Calculated properties

We ran GGA-PBEsol on ordered SrBiO2Br0.5Cl0.5 (Amm2) (-2.25% biaxial strain parallel to (001)) and found that its mean electron mass is 0.67 m_e.
When Ir2Cu3Al3 (P-6m2) (at 4 GPa) is calculated with GGA-PBE, the volume is 14.5 Å³/atom.
When Ti3In (P63/mmc) (on the lattice of Ti3Al) is calculated with SevenNet-l3i5 (machine-learned potential) (remark: without LO-TO splitting), the top optical phonon is 262 cm-1.
When SnSiO4 (Cmmm) (+2% biaxial strain in the (010) plane) is calculated with GGA-PBE, the longest distance from Si to its first shell of neighbours is 1.902 Å and the strain normal to the (010) plane is -0.409 %.
When MoRu4NbC6 (P-6m2) is calculated with GGA-PBEsol, the density of states within about 0.4 eV of the Fermi level is 0.520 states/eV per atom.
When an isolated sheet of SnO is calculated with GGA-PBEsol, the ionization energy is 5.46 eV.
We ran rev-vdW-DF2 on AlAgTe2 (I-42d) and found that its mean electron mass is 0.10 m_e.
When Al2NP (R3m) is calculated with GGA-PBEsol, the bulk modulus is 113 GPa.
When Ge5C3 (P3m1) (under 4 GPa) is calculated with DFT-LDA, the volume is 14.2 Å³/atom.
We ran HSE06@PBE on ordered W0.5Mo0.5O3 (P21/m) (+2.25% biaxial strain parallel to (001)) and found that its calculated smallest direct gap is 3.998 eV.
When stannite-type InZn2CuSe4 (under 1.5 GPa) is calculated with PET-MAD-S 1.6+D3(BJ) (machine-learned potential), the volume is 22.7 Å³/atom.
When ordered W0.75Mo0.25SSe (Pm) is calculated with r²SCAN+rVV10, the hole mass (harmonic mean over directions) is 0.729 m_e.